Calculated properties

When rhombohedral KNaO$_6$P$_2$ (No. 146) is calculated with SevenNet-0 (machine-learned potential), the formation energy is -1.90 eV per atom. When hexagonal AlBGaN$_3$ (No. 186) is calculated with PET-OMat-S (machine-learned potential) (remark: doubtful: it includes the strain energy of another functional's geometry), the formation energy is -0.20 eV per atom.